- substitutional Al on Ni sites at the Σ3 (112)[1$\bar{1}$0] STGB in CsCl-structured NiAl, 1.24 solute atoms per nm²: r²SCAN closest Al-Ni approach 2.36 Å, minimum Al–Al separation 2.56 Å, solute-induced expansion normal to the boundary (relative to the clean boundary) 0.03 Å
- hexagonal palladium silicide (Pd$_{2}$Si) in P$\bar{6}$2m, no. 189, Si randomly substituted for Pd, 12.2 per 100 lattice sites, or 18% of the Pd sites: GGA-PBEsol (remark: the lattice partly rebuilt itself on relaxing; a cell changed shape, which a film might not allow) typical Si–Si nearest-neighbor distance 2.48 Å, typical separation of Si from its nearest Pd neighbour 2.41 Å, typical Pd–Pd nearest-neighbor distance 2.79 Å
- B(OH)$_{2}$–NHSiH$_{3}$ + H$_{3}$O⁺(aq) (B–N acid hydrolysis, SiBN cluster model), 3 further explicit waters, etchant at 1 mol/L, associative path: ωB97M-V/SMD//B3LYP-D4 (remark: this method missed its lab check) relative Gibbs energy of the pre-reactive complex (25 °C, separated reactants as zero) 32.7 kJ mol⁻¹, activation free energy from the separated reactants to the first transition state (B–O bond formation) at 25 °C 48.4 kJ mol⁻¹, ΔG for forming the first intermediate, an adduct, from the separate reactants at 25 °C 21.3 kJ mol⁻¹, relative Gibbs energy of the adduct INT2 (25 °C, separated reactants as zero) 33.4 kJ mol⁻¹, free energy of the third transition state (B-N bond breaking) with respect to the isolated reactants at 25 °C 41.1 kJ mol⁻¹, relative free energy of the product complex (PC) at 25 °C, with the sum of the isolated reactants set to zero -19.1 kJ mol⁻¹
- Ir(111) with one fcc-bound O atom per four top-layer Ir atoms (2×2 periodicity), Hf atom (bonded to 4 Cl, and to O of the surface) of intact adsorbed HfCl4, coverage 0.98 per nm²: PBEsol ΔSCF on r2SCAN+rVV10 geometries (remark: its lab check passed, but had no case like this; its calibration, in a metal, may not carry over; less sure for a transition metal in a compound) Hf 4f7/2 core-level binding energy relative to E$_{F}$ (calibrated against one experimental peak) 15.88 eV
- gaseous AuMe3, name: trimethylgold: ωB97M-V//ωB97X-D3(BJ) C 2p character of the excess-electron orbital in the relaxed anion 50 %, Au 5d character of the excess-electron orbital in the relaxed anion 19 %, Au 6s character of the excess-electron orbital in the relaxed anion 16 %, C 2s character of the excess-electron orbital in the relaxed anion 7 %, added-electron orbital character not attributable to occupied free-atom shells (geometry-optimized anion) 7 %, RMS orbital radius of the additional electron in the relaxed negative ion 2.1 Å
- hexagonal La2O3 in P-3m1, Sn on La's site, in its lowest form at each charge: DD-r2SCAN (remark: not checked against measurements) algebraically smallest eigenvalue of P$_{ij}$, the elastic dipole tensor, in the -1 charge state with E$_{F}$ at the valence-band edge (positive if the crystal expands) 0.5 eV, intermediate principal component of the defect elastic dipole in charge state -1, Fermi energy at the valence-band maximum, positive for a defect that expands the host 2.2 eV, largest principal value of the elastic dipole tensor in charge state -1 with the Fermi level at the VBM (positive for lattice expansion) 2.2 eV
- cubic carbon (C) in Fd$\bar{3}$m, no. 227, B_C at the extrinsic Frank partial, Burgers vector 1/3⟨111⟩, line along ⟨110⟩, fault plane (111), core structure: 5/7 ring, with every atom fourfold, one defect per 10.1 Å of line: r²SCAN (remark: this method missed its lab check in Si) defect–dislocation binding energy at E$_{F}$ = E$_{V}$ + 0.14 eV, positive for attraction 1.27 eV, defect–dislocation binding energy at E$_{F}$ = E$_{V}$ + 3.3 eV, positive for attraction 1.08 eV
- the aqueous equilibrium [Ni(H2O)6]²⁺ + CH4N2S ⇌ [Ni(CH4N2S)(H2O)5]²⁺ + H2O, ligand, in any protonation state: thiourea: r2SCAN-D4/SMD//B3LYP-D4 with no outer waters (remark: the same calculation in ωB97M-V/SMD missed its lab check; the method's mean absolute error on like measurements is 8.8 log units) base-10 logarithm of the binding constant K at 25 °C 1.7